Task: estimate the RPBE+D4 result for H diffusion along the coincidence interface of Ru(0001) with two sheets of graphene (coincidence lattice of 13:16 surface meshes, azimuthal rotation 13.9°, graphene strained by -1% and -1%) (remark: the same calculation in r2SCAN missed its lab check; an idealized interface; its electronic state is unsure; its dispersion energy is unsure).
Answer: H interstitial migration barrier along [2-1-10] 0.53 eV and H interstitial migration barrier along [01-10] 0.53 eV

Task: estimate the rev-vdW-DF2 result for H diffusion along the coincidence interface of Rh(111) with two sheets of graphene (coincidence lattice of 13:16 surface meshes, azimuthal rotation 13.9°, graphene strained by -1.6% and -1.6%) (remark: the same calculation in r2SCAN missed its lab check; an idealized interface).
Answer: H interstitial migration barrier along [-101] 0.17 eV and H interstitial migration barrier along [1-21] 0.17 eV

Task: estimate the GGA-PBEsol result for H diffusion along the Σ5 (001) twist grain boundary in bcc Mo (remark: the same calculation in r2SCAN missed its lab check).
Answer: H interstitial migration barrier along [310] 0.42 eV and H interstitial migration barrier along [-130] 0.42 eV

Q: What does RPBE give for H diffusion along the Σ5(210)[001] symmetric tilt GB in bcc Nb (remark: the same calculation in r2SCAN missed its lab check)?
A: The H interstitial migration barrier along [001] is 0.20 eV and the H interstitial migration barrier along [1-20] is 0.30 eV.